Computed values

1. rock salt Al0.67Sc0.33N with Si on 12.5% of the cation sites and compensating vacancies on 4.17% of the cation sites, stress-free, one quasi-random Al24Sc16Si6N48 cell: r2SCAN+rVV10 Q_Bader(Al), mean 2.52 e, Q_Bader(Sc), mean 1.90 e, Q_Bader(Si), mean 3.07 e, Q_Bader(N), mean -2.28 e
2. adsorbate-free Ru (0001) facet, Cl atom (bonded to 3 Ru of the surface) of reacted SiMeCl3 (split into CH3Cl2Si (on Ru) and Cl (on Ru)), adsorbed at a surface density of 0.99 × 10¹⁴ per cm²: PBEsol ΔSCF on r2SCAN+rVV10 geometries (remark: its lab check passed, but had no case like this; other products may be lower) binding energy Eb of the chlorine 2p3/2 level with respect to the Fermi energy after calibration to one experimental line 198.98 eV
3. amorphous In-Ga-Zn oxide (In:Ga:Zn = 5:1:3), O atom (bonded to 2 In, 1 Ga and 1 Zn; 2.79 Å from the defect) at interstitial H (charge +1; as a hydroxyl; nearest metals Zn at 2.6 Å, In at 2.8 Å, Zn at 2.8 Å, In at 2.9 Å and Ga at 3.0 Å): DFT (r2SCAN) (remark: not checked against measurements; a learned potential made the glass; includes a lasting rearrangement of the glass; without the cell's charged background, about 0.2 eV higher per unit of positive charge; with the core hole its sign may differ) initial-state contribution to the O 1s binding energy shift from the average over O atoms in the defect-free film 0.06 eV, initial-state O 1s core-level shift (CLS) from the same atom's binding energy in the pristine structure -0.02 eV
4. amorphous HfO2 with 6.7 OH per 100 Å² of surface, reaction O-H* + Ru(tmm)(CO)3 → O-Ru(CO)3(tmm·H)* (Ru(tmm)(CO)3 = tricarbonyl(trimethylenemethane)ruthenium) at a full inhibitor layer of acetylacetone (enol) (bound by Hacac + OH* → C5H7O2* + H2O; 3.3 per nm²), 1.19 nm² surface unit cell: HSE06-D3(BJ)//r2SCAN+rVV10 (remark: not checked against measurements; a higher saddle may lie on the way; a surface atom is drawn up, over an unknown barrier; an unconfirmed saddle; one patch of a glass that a learned potential made) ΔETS (vs. separated reactants) 2.57 eV, energy barrier with respect to the adsorbed state 3.15 eV, transition-state energy difference between the inhibited and uninhibited surfaces (inhibited − uninhibited, each at its best site) 2.18 eV
5. Mo(110) with 25% of its top-layer atoms replaced by Ni: DFT-PBEsol (remark: the added element's arrangement is assumed) E_vac − EF 4.51 eV
6. orthorhombic nickel monosilicide (Pnma), MnP-type, b < a < c, (001)[010] shear, all other stress components relaxed: DFT (r2SCAN) (remark: not well converged with the k-mesh, so an early peak may not be real) true shear stress at a shear strain of 1.4% 1.68 GPa, true shear stress at a shear strain of 3.5% 4.15 GPa, true shear stress at a shear strain of 7% 7.49 GPa, true shear stress at a shear strain of 8.8% 8.56 GPa, true shear stress at a shear strain of 9.9% 8.81 GPa, true shear stress at a shear strain of 10.5% 8.67 GPa
7. bare (110) face of tungsten, reaction AlCl3 → AlCl2* + Cl* at a full inhibitor layer of butanethiol (bound by BuSH → C4H9* + S* + ½ H2; 2.7 per nm²), less one molecule per cell,, surface cell area 1.48 nm², p = 10 Pa: transition-state theory on optB88-vdW//r2SCAN+rVV10 (remark: not checked against measurements; an upper limit; other bonds change too; with estimated vibrations) lg(r_net / s⁻¹) per site, competing pathways excluded, T = 150 °C 4.3, lg(r_net / s⁻¹) per site, competing pathways excluded, T = 250 °C 4.3, lg(r_net / s⁻¹) per site, competing pathways excluded, T = 350 °C 4.3
8. (Zn, Ta)-codoped w-GaN with Zn on 16.7% and Ta on 8.33% of cation sites, cell relaxed to zero stress, single Ga36Zn8Ta4N48 SQS, all units switched together via the layered hexagonal phase: r2SCAN+rVV10 V/N_cation at the transition state 22.60 Å³, axial ratio c/a at the transition state 1.391, theoretical E_gap (at the transition state) 1.64 eV